First-principles data

Q: What does r²SCAN give for a Zn atom (neighbours O at 1.92, 1.99, 1.99 and 2.11 Å; H at 1.88 Å; nearest metal Zn at 2.78 Å; 1.88 Å from the defect) at interstitial H (charge 0; as H on metal; nearest metals Zn at 1.8 Å, Zn at 1.9 Å, In at 2.5 Å, Ga at 2.8 Å and Zn at 3.4 Å) in amorphous InGaZnO4 cooled from the melt at 3 K/ps (remark: a learned potential made the glass; the structure isn't a minimum in HSE06; this form is never the stable one in HSE06)?
A: The net s spin on the atom (in its PAW sphere) is -0.009 electrons, the net p spin on the atom (in its PAW sphere) is 0.003 electrons and the net d spin on the atom (in its PAW sphere) is 0.050 electrons.